formula & symmetry & method & result \\
\hline
MnN$_{3}$Zr$_{2}$ & Immm & r2SCAN & product of resistivity and electron mean free path along the least favourable axis 65.7 ×10⁻¹⁶ Ω m² \\
Mg$_{3}$MnNi$_{8}$ & R3m & r2SCAN & product of resistivity and electron mean free path along the least favourable axis 13.5 ×10⁻¹⁶ Ω m²; transport spin polarization 59 % \\
GeS$_{5}$Sc$_{6}$ & C2/m & r2SCAN & product of resistivity and electron mean free path along the least favourable axis 14.2 ×10⁻¹⁶ Ω m² \\
BFe$_{2}$Ir & Cmcm & r2SCAN & product of resistivity and electron mean free path along the least favourable axis 14.8 ×10⁻¹⁶ Ω m²; transport spin polarization 58 % \\
SrPd9Pt3 & C2/m & r2SCAN & product of resistivity and electron mean free path along the least favourable axis 16.4 ×10⁻¹⁶ Ω m² \\
Y4HfN5 & I4 & r2SCAN & product of resistivity and electron mean free path along the least favourable axis 26.6 ×10⁻¹⁶ Ω m² \\
Mn3InSb5 & P6/mmm & r2SCAN & product of resistivity and electron mean free path along the least favourable axis 133 ×10⁻¹⁶ Ω m² \\
ScSnTe & P4/nmm & r2SCAN+rVV10 & product of resistivity and electron mean free path along the least favourable axis 38.1 ×10⁻¹⁶ Ω m² \\